DFT results

compound; space group; case; theory; formation energy E_f [eV]
Y2NiSiCl2; P3m1, No. 156; neutral chlorine vacancy defect (Vac(Cl)), Cl-rich; r²SCAN+rVV10; 4.4
CdAl2SnAs4; I-4, No. 82; neutral cadmium vacancy defect (Vac(Cd)), Cd-rich; r²SCAN+rVV10; 2.9
BaSrPdTiO6; F-43m; neutral O vacancy, O-rich; DFT (r2SCAN); 1.8
CaGd5Y2N8; I4/mmm, No. 139; neutral nitrogen vacancy defect (Vac(N)), N-rich; DFT (r2SCAN); 0.6
UZrC2; Fd-3m; neutral C vacancy, C-rich; DFT (r2SCAN); 1.9
Sr2Pa2O7; P2_1, No. 4; neutral oxygen vacancy defect (Vac(O)), O-rich; DFT (r2SCAN); 5.7
BaIn3Ta4O12; R-3m, No. 166; neutral oxygen vacancy defect (Vac(O)), O-rich; DFT (r2SCAN); 5.8
Th2HgTe; Fm-3m, No. 225; neutral mercury vacancy defect (Vac(Hg)), Hg-rich; r²SCAN+rVV10; 1.3
Ba2ThZrO6; P21/c; neutral O vacancy, O-rich; DFT (r2SCAN); 7.0
CaFe2Al8Si2; Cmcm, No. 63; neutral iron vacancy defect (Vac(Fe)), Fe-rich; DFT (r2SCAN); 2.5
(AsH3)(H2S)7(As4S4)4; P1, No. 1; neutral arsenic vacancy defect (Vac(As)), As-rich; r²SCAN+rVV10; 0.8
Si15C12N4; I-43m, No. 217; neutral nitrogen vacancy defect (Vac(N)), N-rich; DFT (r2SCAN); 4.7
Mo6Ni3GeN2; C2, No. 5; neutral nitrogen vacancy defect (Vac(N)), N-rich; DFT (r2SCAN); 1.2
Na3BN2; P2_1/c, No. 14; neutral nitrogen vacancy defect (Vac(N)), N-rich; DFT (r2SCAN); 3.5
Sr3Nb6Cl2F18; P-3m1, No. 164; neutral niobium vacancy defect (Vac(Nb)), Nb-rich; DFT (r2SCAN); 2.4
Sc2RhIn; Fm-3m, No. 225; neutral indium vacancy defect (Vac(In)), In-rich; DFT (r2SCAN); 0.8
SrPb2S3; C2/m, No. 12; neutral sulfur vacancy defect (Vac(S)), S-rich; r²SCAN+rVV10; 3.2
Zr34Mo2O37; Amm2, No. 38; neutral oxygen vacancy defect (Vac(O)), O-rich; DFT (r2SCAN); 3.7
Na2NiIrO6; R3, No. 146; neutral oxygen vacancy defect (Vac(O)), O-rich; r²SCAN+U; 1.4
Hg3IrBr9; P-3, No. 147; neutral mercury vacancy defect (Vac(Hg)), Hg-rich; r²SCAN+rVV10; 2.3
RbBa3Ir6O19; R3, No. 146; neutral rubidium vacancy defect (Vac(Rb)), Rb-rich; DFT (r2SCAN); 4.5
In4Te3Se; P2/c, No. 13; neutral indium vacancy defect (Vac(In)), In-rich; r²SCAN+rVV10; 0.2
Ac3BiSe3; R3c, No. 161; neutral selenium vacancy defect (Vac(Se)), Se-rich; DFT (r2SCAN); 4.6
ScTaC2; R-3m, No. 166; neutral carbon vacancy defect (Vac(C)), C-rich; DFT (r2SCAN); 0.6
Si12C11; C222; neutral Si vacancy, Si-rich; DFT (r2SCAN); 5.2
Ta9O21(AsO4); I-4, No. 82; neutral oxygen vacancy defect (Vac(O)), O-rich; DFT (r2SCAN); 2.5
LiBa2BiSe; P6_3/mmc, No. 194; neutral selenium vacancy defect (Vac(Se)), Se-rich; DFT (r2SCAN); 5.1
KNa3Al4Te6; C2/m; neutral Al vacancy, Al-rich; DFT (r2SCAN); 1.9
Ba9As2Se6; Cmcm; neutral Se vacancy, Se-rich; DFT (r2SCAN); 4.8
MgNi2O3; R3m; neutral Ni vacancy, Ni-rich; r²SCAN+U; 3.4
Na2GaAlO4; P2/m, No. 10; neutral gallium vacancy defect (Vac(Ga)), Ga-rich; DFT (r2SCAN); 9.6
KPb2BiSe4; R-3m, No. 166; neutral lead vacancy defect (Vac(Pb)), Pb-rich; DFT (r2SCAN); 3.0